{"formula": "rhombohedral MgCoTi2O6 (magnesium cobalt titanium oxide)", "sg": "R3", "case": "+3.6% uniaxial strain along [1-100]", "xc": "RPBE", "magnetic moment [μB/atom]": 0.30}